DFT results

RPBE run on silicon (space group Fd-3m, No. 227), under [110] uniaxial tensile stress (remark: not checked against measurements) finished: ε_eng at peak tensile stress = 25 %
r²SCAN+rVV10 run on amorphous InGaZnO4 with 6.9 OH per nm², band of the bend of OH bonded to two Zn (the 2nd highest in wavenumber of 3 such; one mode per cell), 1.2 nm² cell (remark: such values missed their lab check in r2SCAN+rVV10; one small patch, and a learned potential made the glass) finished: ω_harm = 717 1/cm, harmonic frequency with H replaced by D = 546 1/cm
r²SCAN on r²SCAN+rVV10 geometries run on amorphous TiO2, reaction Ti-O + H2 → Ti-H + H-O of one molecule with one Ti-O bond, at one 1.83 Å bond picked for a low transition state, with the attacked Ti bonded to 6 O, and the leaving O to 2 Ti at an angle of 146° to the bond (remark: the same calculation in r2SCAN+rVV10 missed its lab check on reaction energies; a learned potential made the glass; other bonds change too; the search is unsure in glasses with a metal; reducing the cations instead may be far more favourable; the attacked bond doesn't fully break) finished: overall reaction energy from the free gas molecule and guest-free glass to the product (negative if downhill) = 0.91 eV
B2GP-PLYP-D3(BJ)//ωB97X-D3(BJ) run on gaseous MoF4(OH)⁻, triplet, anion of: tetrafluoro(hydroxo)molybdenum (remark: the singlet is spin-contaminated, so the true gap is probably about twice this) finished: electronic energy of the singlet state with respect to the triplet state = 0.42 eV
PBEsol run on Th segregated at the Σ9 (221)[1-10] symmetric tilt grain boundary in fcc Ir, one impurity atom per 0.89 nm² (remark: the same calculation in r2SCAN missed its lab check) finished: E_seg at the most favorable segregation site, relative to a substitutional site in bulk Ir (negative if bound) = -2.29 eV
r²SCAN+rVV10 run on clean W(110), reaction [C4H10O3P]H* + Hf(OtBu)4 → [C4H10O3P]Hf(OtBu)3* + tBuOH (Hf(OtBu)4 = tetrakis(tert-butoxo)hafnium) at a full inhibitor layer of butylphosphonic acid (bound by BuPO3H2 → PC4H10O3* + ½ H2; 5.4 per nm²), less one molecule per cell,, supercell area of 1.48 nm² (remark: not checked against measurements; a product has no bond to the surface, and might desorb; the reference layer relaxed to a lower form) finished: reaction energy before product desorption, relative to the separated reactants = -0.45 eV, ΔE, separated reactants → separated products = 0.25 eV
r2SCAN run on NbAs (space group I41md), free-standing 0.59 nm thick (001) film, 4 atomic layers, unlike faces with the top one Nb-terminated, with 8.3 Cl atoms/nm² adsorbed in an ordered layer on the top face, 300 K, current along the more conductive in-plane <100> axis (remark: not checked against measurements) finished: ballistic Landauer conductance per width = 5.30 G₀/nm, ballistic conductance per unit cross-sectional area = 0.698 ×10¹⁵ S/m², ballistic G/A as a fraction of the bulk value = 13.8, (σ/τ)/(σ/τ)_bulk at equal constant τ = 10.5
rev-vdW-DF2 run on Si_Mo in the outermost atomic layer of Mo(110) (remark: this method missed its lab check on pure metals) finished: formation energy of substitutional Si on the Mo site (referenced to the elemental solids) = -1.53 eV, segregation energy ΔE_seg referenced to a like site 4.4 Å beneath the surface (negative values favour this site) = -1.08 eV
r2SCAN run on amorphous In-Ga-Zn oxide (In:Ga:Zn = 3:1:2), In atom (bonded to 6 O at 2.07 to 2.41 Å), defect-free, quenched sample 4 (remark: such values missed their lab check, which had only other elements; a learned potential made the glass) finished: quadrupole coupling constant C_Q of ¹¹⁵In = 210 MHz, quadrupolar asymmetry = 0.68
HSE06 on r²SCAN geometries run on amorphous InGaZnO_x (In/Ga/Zn molar ratio 1/3/6), O atom (bonded to 3 Ga; 3.11 Å from the defect) at an O vacancy (charge +2; the missing O was bonded to 1 Ga and 2 Zn; nearest metals Zn at 1.9 Å, Ga at 2.4 Å, Zn at 2.5 Å, Ga at 2.8 Å and Zn at 3.6 Å) (remark: such values missed their lab check; a learned potential made the glass) finished: ¹⁷O QCC (C_Q) = 5.39 MHz
ωB97M-V/SMD//B3LYP-D4 run on H3PO4-mediated Si–N bond breaking with H3O⁺ participation in the SiF3-NHSiH3 cluster model of SiN_x in aqueous media, microsolvated by 3 additional H2O, c(preassociated etchant) = 1 mol/L, associative path (remark: this method missed its lab check) finished: reactant-complex free energy at 25 °C, referenced to the free reactants = 25.9 kJ mol⁻¹, free energy of intermediate 1 (adduct) at 25 °C with respect to the separated reactants = 14.4 kJ mol⁻¹, TS2 free energy referenced to the free reactants (H-transfer step, T = 25 °C) = 32.2 kJ mol⁻¹, relative free energy at 25 °C of the adduct formed as the second intermediate, with the sum of the isolated reactants set to zero = -11.7 kJ mol⁻¹, free energy of the third transition state (Si–O bond forming, hydrogen transfer) with respect to the isolated reactants at 25 °C = -3.3 kJ mol⁻¹, relative Gibbs energy of intermediate 3 (adduct, 25 °C, separated reactants = 0) = -40.2 kJ mol⁻¹
rev-vdW-DF2 run on gaseous Ga(C8H14NO)(NMe2)2 (C8H14NO has SMILES CC([O-])=CC(C)=NC(C)C), from the crystal with space group P21/c, 4 formula units per primitive cell finished: permanent dipole moment = 4.32 D, average Ga-O bond distance = 1.936 Å, average Ga-N bond distance = 1.901 Å
transition-state theory on ωB97M-V//r²SCAN+rVV10 run on dried amorphous SiO2 surface exposing strained Si sites (free OH density 1.4 nm⁻²), MoO2Cl2 adsorbed on a full inhibitor layer of butanethiol (bound by BuSH → C4H9S* + H*; 0.7 per nm²), 1.45 nm² periodic slab, gas held at 10 Pa (remark: not checked against measurements; one patch of a glass that a learned potential made; the slab has a lower form; with estimated vibrations) finished: log10(equilibrium coverage) of the molecularly adsorbed species at 400 °C, as a fraction of sites and with reactions neglected = -7.8
r2SCAN run on amorphous Al2O3 between TiN(001) electrodes with 5.2 more O per nm², O atom (bonded to 1 Ti at 1.70 Å and 1 Al at 1.84 Å with an angle of 172°; 1.9 Å into the amorphous Al2O3 from the electrode's outer plane) in a stack (remark: one small model of the interface; the stack has a lower, rebuilt form) finished: ground-state Bader charge of O = -1.18 e, electron gain Δn at the core-hole site (bands within ~1 eV of E_F) = -0.01
transition-state theory on HSE06-D3(BJ) on r²SCAN+rVV10 geometries run on one H2S molecule on free-standing monolayer h-BN with a six-atom hole (one ring) whose 6 rim atoms each carry one H (remark: not checked against measurements; rough, by a factor of ten or more; no tunnelling) finished: log10 of the permeation rate per pore in s⁻¹ from the gas at 1 bar and 25 °C = -33.6, log10 of the permeation rate per pore in s⁻¹ from the gas at 1 bar and 400 °C = -12.4
r2SCAN run on layered hexagonal (held flat) GaN with Mg on 16.7% of the cation sites and Ti on 16.7% of the cation sites, stress-free, one quasi-random Ga32Mg8Ti8N48 cell (remark: not checked against measurements) finished: unit-cell parameter a = 3.383 Å, c-axis lattice constant = 4.528 Å